- trigonal Y3PdAl5 (P31m, trigonal), neutral Pd on the Y site (PdY), 27-atom cell, from the pure elements: PBEsol defect formation energy 1.6 eV